DFT results

Crystal, System, Functional, Remark, Areal density of contacts from the film's O to the electrode's Ru [per nm²], Shortest length of contacts from the film's O to the electrode's Ru [Å], Mean length of contacts from the film's O to the electrode's Ru [Å], Areal density of contacts from the film's Zr to the electrode's Ru [per nm²], Shortest length of contacts from the film's Zr to the electrode's Ru [Å], Mean length of contacts from the film's Zr to the electrode's Ru [Å]
shorted FeCAP made of (111)-oriented Pca21 Hf0.5Zr0.5O2 and Ru(0001) electrodes, "6 cation planes thick, ordered alloy, hcp Ru strained to fit the film, abrupt single-domain model, polarization counted from cubic fluorite, with 1 O added for each outermost cation at its top interface, polarized toward the top interface, at the interface that the polarization points toward", r²SCAN+rVV10, not checked against measurements, 26.5, 1.99, 2.06, 4.4, 3.52, 3.57